Simulation summary

When the (100) surface of LaPdGa2Si (space group Imm2) (12.5 Å film) is calculated with PET-MAD-S 1.6 (machine-learned potential), the γ_surf is 1.12 J m-2.
We ran DFT (PBEsol) on the (1 0 0) face of Au1 Se4 Y5 (space group I4/m) (slab thickness = 18.1 Å) and found that its γ_surf is 1.02 J m-2.